Computed values

r²SCAN ΔSCF on r²SCAN+rVV10 geometries run on Ru(0001), with a quarter layer of O in hcp hollows (2×2), surface Ru atom (bonded to H and 9 Ru, and to Si of the adsorbate; 1.2 Å below the adsorbate-free surface's top heavy atom) beside intact adsorbed SiH3(NEt2), coverage 0.99 per nm² (remark: its lab check passed, but had no case like this; at best metastable, as a reacted form is lower) finished: core-level Ru 3d5/2 binding energy (from the Fermi level, calibrated to one measured line) = 279.59 eV, core-level Ru 3d5/2 binding-energy shift (relative to the substrate's own line) = -0.40 eV, initial-state part of the Ru 3d5/2 shift (relative to the substrate's own line) = -0.44 eV, final-state (screening) part of the Ru 3d5/2 shift (relative to the substrate's own line) = 0.04 eV